First-principles data

compound & symmetry & system & theory & remark & result \\
\hline
Te diffusion in bulk fcc Ag & - & - & r²SCAN & this method missed its lab check & activation energy including any defect formation 1.19 eV \\
hydroxylated (101) face of α-cristobalite SiO2 with 4.9 OH nm⁻² present as single silanols & - & band of the symmetric C-H stretch of CH3 bonded to O (2 modes per cell) at the reacting site after the step O-Hf(OMe)3* → O-HfH(OMe)2* + H2C=O (earlier: Hf(OMe)4 monomer binds at O-H and loses OMe as MeOH), 1.6 nm² cell & GGA-PBEsol & another conformer than in r2SCAN+rVV10; the product may have lower forms & mean length of the stretching bonds 1.105 Å \\
monoclinic HfO2 & P21/c & Lu on Hf's site next to Zr on Hf's site, charge 0, spin 1/2, about C1 symmetry & PBEsol on HSE06 geometries & - & net spin on all the Hf atoms -0.04 electrons; net spin on all the Lu atoms 0.01 electrons; net spin on all the O atoms 1.03 electrons; net spin on all the Zr atoms 0.00 electrons \\
cubic Ir & Fm-3m, no. 225 & cleavage along a (111) plane doped with Cd at Ir sites, 3.91 Cd per nm² or 1 per 4 primitive cells of the plane, neutral cell, cut between atomic planes 2.22 Å apart & r²SCAN & not checked against measurements & relaxed work of separation (both faces together) 4.11 J/m² \\
initially clean amorphous Al2O3 after adsorption of 0.9 HBr/nm² & - & 1.11 nm² cell & HSE06//r2SCAN+rVV10 & a rebuilt layer, which a real surface needn't reach; one patch of a glass that a learned potential made & shift of the vacuum level from the unmodified surface (against the potential deep in the slab) 0.32 eV \\
monoclinic ZrO2 & P21/c, no. 14 & Y–La defect pair (Y_{Zr}–La_{Zr}), in its lowest form at each charge & DD-r2SCAN & the pair may not be bound; not checked against measurements & lowest principal value of the elastic dipole (positive if it expands the crystal) (charge -2, Fermi level at the valence band top) 19.4 eV; middle principal value of the elastic dipole (positive if it expands the crystal) (charge -2, Fermi level at the valence band top) 29.4 eV; highest principal value of the elastic dipole (positive if it expands the crystal) (charge -2, Fermi level at the valence band top) 34.9 eV \\
gaseous PtOBr & - & name: bromooxoplatinum & binary-encounter-Bethe (BEB) theory on Hartree-Fock orbitals with an ωB97M-V threshold & not checked against measurements; its ionization threshold is unsure; a ground state's spin is unsure; spin-contaminated & total electron-impact ionization cross section at 12 eV 0.373 Å² \\
c-BN & - & interstitial Fe, in the lowest form on its migration path & r²SCAN & a rival form or path lies close; not checked against measurements & relaxation volume (charge 0) 16.6 Å³ \\
amorphous In-Ga oxide (In:Ga = 1:5) & - & O atom (bonded to 3 Ga; 2.46 Å from the defect) at interstitial H (charge +1; as a hydroxyl; nearest metals Ga at 2.4 Å, Ga at 2.5 Å, Ga at 2.6 Å, Ga at 3.0 Å and Ga at 3.4 Å) & r²SCAN & such values missed their lab check; a learned potential made the glass & quadrupole coupling C_Q of ¹⁷O 7.07 MHz; field-gradient asymmetry η 0.46 \\
α-GeTe & R3m, no. 160 & interstitial Na & HSE06 + a hydrogenic model with r2SCAN's band mass & a lower state may be missing; spin-orbit coupling matters here, and is left out; this method missed its lab check & transition level above valence band (+1/0) 0.72 eV; transition level below conduction band (+1/0) 0.00 eV \\
saddle point for breaking the Sn-O bond of the Sn(OH)3-OSn(OH)3 cluster (SnO2 model) by the OH⁻ anion in water & - & 4 further explicit waters, etchant at 1 mol/L, hydrolysis; at this point: Sn-O breaks & B3LYP-D4/C-PCM & - & magnitude of the imaginary frequency 81 cm-1 \\
an O vacancy with added F near the interface of Al2O3 on cation-terminated In0.5Ga0.5As(001) & - & 0.1 Å into the In0.5Ga0.5As from interface 1, the upper cation-terminated (001) face of In0.5Ga0.5As against Al2O3 & TASK & one site in one model; shallow levels aren't counted; includes a wider rearrangement of the stack & stable charge across the gap of In0.5Ga0.5As 1 e \\